{"compound": "TaIr4Al5", "space_group": "P4/mmm", "method": "SCAN+rVV10", "computed band gap [eV]": 0.00}